First-principles data

Crystal; Symmetry; Case; Functional; Remark; Result
La6Rh10Pt2Ga3As9; C2; close pair; PET-MAD-S 1.6 (machine-learned potential); doubtful: the cells may differ in a second way, such as a distortion that only some of them made, so their differences needn't come from the stated change; pair association energy (negative favors association) -0.087 eV
Al₄CuNi₂; C2/m; -; DFT (r2SCAN); -; DOS within ~0.4 eV of E_F 0.302 states/eV per atom
CaAu2GaAl; -; (100) film, about 8 Å thick; MS-B86bl; -; DOS within ~0.2 eV of E_F 0.552 states/eV per atom
Mg2PtAg3O6; -; (010) film, about 14 Å thick ({11-20} on the underlying hexagonal axes); DFT (r2SCAN); -; DOS within ~0.2 eV of E_F 0.533 states/eV per atom